First-principles data

formula  space group  system  functional  remark  result
ordered InAs₀.₂Sb₀.₈  I4̄m2  -  DFT-PBEsol  -  Hill shear modulus 21.06 GPa; polycrystalline Young's modulus (Hill) 54.61 GPa; elastic modulus C11 77.09 GPa; elastic modulus C12 22.62 GPa; elastic modulus C13 35.26 GPa; elastic modulus C33 62.19 GPa
NbNiCuIn  F4̄3m  -  HSEsol  without LO-TO splitting  highest phonon wavenumber at q = 0 (without LO–TO splitting) 197 cm-1
SrZnOTe  Cmc2₁  -  DFT-PBEsol  -  total (electronic + ionic) dielectric constant 12.3
Heusler Co₂MnGa  -  +1.6% uniaxial strain along [110], other dimensions held  DFT-PBEsol  -  lowest q = 0 optical phonon frequency ν_opt (minus sign if imaginary) 220.0 cm-1
K₂TlAsF₆  R3  -  DFT (LDA)  -  computed minimum direct band gap 4.156 eV
NaMoIn₂F₆  Fm3̄m  -  DFT-PBEsol  -  formation energy -2.06 eV per atom
ordered RhCd₀.₅Zn₁.₅  Cmmm  -  DFT-HSE06  -  atomic volume 14.7 Å³/atom
Ti₄InC₂As  P6̄m2  -  r2SCAN+D3(BJ)-ATM  -  atomic volume 14.0 Å³/atom
Al4C2SSe  I-4  -  revTPSS  doubtful: it includes the strain energy of another functional's geometry  formation energy -0.56 eV per atom
NaLiS  F4̄3m  -  PET-OMAD-S (machine-learned potential)  -  incompressibility 44 GPa
Ca₃MgAs₂N₆  P1  -  DFT-r2SCAN  -  atomic volume 14.3 Å³/atom
AlInWO₆  P312  +1% biaxial strain in the (10-10) plane  DFT-r2SCAN  -  E(ε) − E(0) 2.763 meV per atom; half-trace of the in-plane stress tensor (compression negative) 4.176 GPa
AgCuAl₂O₄  P6̄m2  +0.5% biaxial strain in the (0001) plane  rMS-RPBEl  -  E(ε) − E(0) 0.414 meV per atom; half-trace of the in-plane stress tensor (compression negative) 1.691 GPa
Ag₂TeI₄  I4/m  -0.8% biaxial strain in the (100) plane  DFT (LDA)  -  computed VBM–CBM gap 1.41 eV
CsZnSb  P6₃/mmc  -  DFT (LDA)  -  formation energy -0.39 eV per atom
Zr₂PtSi₂  P4/mbm  -  DFT-r2SCAN  -  room-temperature resistivity 88.4 micro-ohm cm